Calculated properties

SCAN run on cubic Cl6KPtRb (F-43m, no. 216) (remark: doubtful: it includes the strain energy of another functional's geometry) finished: energy of mixing from K2PtCl6 and Rb2PtCl6 in the Fm-3m structure = 1.290 meV/atom